DFT results

| formula | system | theory | remark | result |
|---|---|---|---|---|
| a-Si3N4 with an areal density of 4.3 per nm² for NH2 and 4.3 per nm² for NH | reaction C11H19O2* + H2 → Hthd + H* at a full inhibitor layer of 2,2,6,6-tetramethyl-3,5-heptanedione (enol) (bound by Hthd + NH2* → C11H19O2* + NH3; 1.7 per nm²), 1.16 nm² surface unit cell | r2SCAN+rVV10 | crowded by its periodic images; one patch of a glass that a learned potential made; the slab has a lower form | Bader charge of the reacting Si atom at the transition state 3.09 e |
| amorphous SiO2 with 4.1 OH per nm² | reaction C2H2N3* + H* → triazole at a full inhibitor layer of 1,2,4-triazole (bound by triazole + OH* → C2H2N3* + H2O; 3.4 per nm²), 1.45 nm² cell | r2SCAN+rVV10 | one patch of a glass that a learned potential made; the slab has a lower form | Bader charge of the reacting Si atom at the transition state 3.30 e; Bader charge of the reacting O atom at the transition state -1.59 e; Bader charge of the reacting H atom at the transition state 0.58 e |
| 4H-SiC(0001) with a single hydrogen atom chemisorbed on each first-layer Si atom | etch step (*C)3SiH + NF2(g) → (*C)3Si• + NHF2(g) (NF2• taking H), 0.98 nm² supercell | r2SCAN+rVV10 | on the hexagonally stacked one of this polytype's two terraces; charges from the smooth valence density | Bader charge of the reacting Si atom at the transition state 2.22 e; Bader charge of the reacting H atom at the transition state 0.07 e; Bader charge of the reacting N atom at the transition state 0.40 e |
| bare CoSi2(111), ending in a Si-Co-Si trilayer | reaction SiMe3(NMe2) → SiMe3* + NMe2* (SiMe3(NMe2) = (dimethylamino)trimethylsilane), 1.10 nm² cell | r2SCAN+rVV10 | - | Bader charge of the reacting Si atom at the transition state 2.47 e; Bader charge of the reacting N atom at the transition state -1.45 e |
| bare Pt(111) | reaction Cl* + SiMe3* → SiMe3Cl (ligand's removal by a reducing agent's fragment; following SiMe3Cl → SiMe3* + Cl*; the grafted Si is bonded to one Pt of the surface), 1.07 nm² cell | r2SCAN+rVV10 | its electronic state is in doubt | Bader charge of the reacting Si atom at the transition state 2.66 e; Bader charge of the reacting Cl atom at the transition state -0.48 e |
| amorphous HfO2 with 6.7 OH per nm² | reaction O-[C5H13O2Si]* + Hf(OtBu)4 → O-Hf(OtBu)3* + [C5H13O2Si]OtBu* (Hf(OtBu)4 = tetrakis(tert-butoxo)hafnium) at a full inhibitor layer of trimethoxy(propyl)silane (bound by Si(nPr)(OMe)3 + H* → SiC5H13O2* + CH4O; 2.5 per nm²), less one molecule per cell,, 1.19 nm² cell | r2SCAN+rVV10 | an unconfirmed saddle; one patch of a glass that a learned potential made | Bader charge of the reacting Si atom at the transition state 3.22 e; Bader charge of the reacting Hf atom at the transition state 2.71 e |
| hydroxylated (0001) surface of α-Al2O3 with a bridging OH density of 15.3 nm⁻² | reaction O-H* + O-Si(OEt)3* → (O)2Si(OEt)2* + EtOH (later ligand exchange; following O-H* + Si(OEt)4 → O-Si(OEt)3* + EtOH; the grafted Si is bonded to one O of the surface), surface cell area 1.37 nm² | r2SCAN+rVV10 | - | Bader charge of the reacting Si atom at the transition state 3.32 e |